DFT results

A Bi_{Se} center (site 5 of 5) in ZrHf₄S₅Se₅ (Cm) (1 in 10) was studied in r2SCAN+D3(BJ), where its cell length a equals 13.90 Å, its unit-cell edge length b equals 3.679 Å, its c-axis lattice parameter equals 14.21 Å, its average bond length at the dopant site (3 nearest neighbors) equals 3.034 Å and its ΔV_atom/V_atom equals 1.472 %.

Al₂V₆C (Immm) was studied in r2SCAN, where its cell length a equals 5.645 Å, its unit-cell edge length b equals 5.938 Å and its c-axis lattice parameter equals 6.927 Å.